DFT results

bare Ta(110) surface relative to amorphous SiO₂ with 4.1 OH nm⁻², initial uptake of MoOCl4 with no inhibitor, precursor at 10 Pa | transition-state theory on rev-vdW-DF2//r²SCAN+rVV10 (no better than guessing on published processes) (remark: this method missed its lab check on sticking probabilities; first steps on ideal surfaces, not a film's selectivity; one patch of a glass that a learned potential made; the slab has a lower form; this approach missed its lab check on selectivity; uptake on Ta(110) may be too high) | log10 of the uptake rate on Ta(110) over that on SiO2 (250 °C) 2.3 | log10 of the uptake rate on Ta(110) over that on SiO2 (400 °C) 2.9 | log10 of the uptake rate on Ta(110) over that on SiO2 (550 °C) 3.2